At the r2SCAN+rVV10 level, C2H8NBr (space group P21/m) shows a n(Br 4p) per atom summed over filled states of 5.7 and a barycentre of the filled part of the Br 4p band referenced to the valence band edge Ev of -0.50 eV.
According to r2SCAN, Ag2CuCa6 (space group Immm) has a n(Cu 3d) per atom summed over filled states of 9.9, a mean energy of the filled copper 3d states measured from the Fermi level of -2.47 eV, a n(Ag 4d) per atom summed over filled states of 9.9 and a mean energy of the filled silver 4d states measured from the Fermi level of -5.28 eV.
According to r2SCAN, CuIrMg4La2 (space group Amm2) has a n(La 5d) per atom summed over filled states of 2.8, a mean energy of the filled lanthanum 5d states measured from the Fermi level of -1.88 eV, a n(La 4f) per atom summed over filled states of 0.2, a mean energy of the filled lanthanum 4f states measured from the Fermi level of -1.40 eV, a n(Ir 5d) per atom summed over filled states of 8.5 and a mean energy of the filled iridium 5d states measured from the Fermi level of -2.34 eV.
According to r2SCAN+rVV10, C8H14Cl2N2O2Pd (space group P-1) has a n(N 2p) per atom summed over filled states of 3.7, a barycentre of the filled part of the N 2p band referenced to the valence band edge Ev of -4.98 eV, a n(H 1s) per atom summed over filled states of 0.7, a barycentre of the filled part of the H 1s band referenced to the valence band edge Ev of -5.54 eV, a n(Pd 4d) per atom summed over filled states of 8.7 and a barycentre of the filled part of the Pd 4d band referenced to the valence band edge Ev of -1.60 eV.
At the r2SCAN+U+rVV10 level, Fe2MgCsI8 (space group P1) shows a n(Cs 5p) per atom summed over filled states of 6.0, a barycentre of the filled part of the Cs 5p band referenced to the valence band edge Ev of -7.80 eV, a n(Fe 3d) per atom summed over filled states of 6.2, a barycentre of the filled part of the Fe 3d band referenced to the valence band edge Ev of -4.89 eV, a n(I 5p) per atom summed over filled states of 5.5 and a barycentre of the filled part of the I 5p band referenced to the valence band edge Ev of -1.85 eV.
According to r2SCAN, InGeTaO6 (space group P-31c) has a n(In 5s) per atom summed over filled states of 0.5, a barycentre of the filled part of the In 5s band referenced to the valence band edge Ev of -5.03 eV, a n(In 5p) per atom summed over filled states of 0.7, a barycentre of the filled part of the In 5p band referenced to the valence band edge Ev of -3.46 eV, a n(Ge 4s) per atom summed over filled states of 0.6 and a barycentre of the filled part of the Ge 4s band referenced to the valence band edge Ev of -7.20 eV.
At the r2SCAN level, LiBi2PaO6 (space group P21/c) shows a n(Bi 6s) per atom summed over filled states of 1.7, a barycentre of the filled part of the Bi 6s band referenced to the valence band edge Ev of -7.82 eV, a n(Bi 6p) per atom summed over filled states of 1.4, a barycentre of the filled part of the Bi 6p band referenced to the valence band edge Ev of -3.20 eV, a n(Pa 6d) per atom summed over filled states of 1.6 and a barycentre of the filled part of the Pa 6d band referenced to the valence band edge Ev of -3.19 eV.
According to r2SCAN, TaGa2Sr3O9 (space group P-3m1) has a n(O 2p) per atom summed over filled states of 5.0 and a mean energy of the filled oxygen 2p states measured from the Fermi level of -2.09 eV.
According to r2SCAN, Hf6GeAs3P2 (space group C2/m) has a n(As 4s) per atom summed over filled states of 1.5, a mean energy of the filled arsenic 4s states measured from the Fermi level of -12.06 eV, a n(As 4p) per atom summed over filled states of 3.8, a mean energy of the filled arsenic 4p states measured from the Fermi level of -4.03 eV, a n(P 3p) per atom summed over filled states of 3.8 and a mean energy of the filled phosphorus 3p states measured from the Fermi level of -4.75 eV.
At the r2SCAN level, In9Ni2Ba (space group P6/mmm) shows a n(Ba 5p) per atom summed over filled states of 6.0, a mean energy of the filled barium 5p states measured from the Fermi level of -14.84 eV, a n(Ni 3d) per atom summed over filled states of 8.9, a mean energy of the filled nickel 3d states measured from the Fermi level of -2.24 eV, a n(In 5s) per atom summed over filled states of 1.2 and a mean energy of the filled indium 5s states measured from the Fermi level of -5.66 eV.
According to r2SCAN, NH4KI2 (space group I41/amd) has a n(K 3p) per atom summed over filled states of 6.0, a barycentre of the filled part of the K 3p band referenced to the valence band edge Ev of -12.39 eV, a n(N 2p) per atom summed over filled states of 4.2, a barycentre of the filled part of the N 2p band referenced to the valence band edge Ev of -8.44 eV, a n(H 1s) per atom summed over filled states of 0.5 and a barycentre of the filled part of the H 1s band referenced to the valence band edge Ev of -8.44 eV.
At the r2SCAN level, Ga3InAg4Ba2 (space group P-4m2) shows a n(Ba 5p) per atom summed over filled states of 6.0, a mean energy of the filled barium 5p states measured from the Fermi level of -13.67 eV, a n(Ag 4d) per atom summed over filled states of 9.8, a mean energy of the filled silver 4d states measured from the Fermi level of -5.09 eV, a n(In 5s) per atom summed over filled states of 1.4 and a mean energy of the filled indium 5s states measured from the Fermi level of -5.27 eV.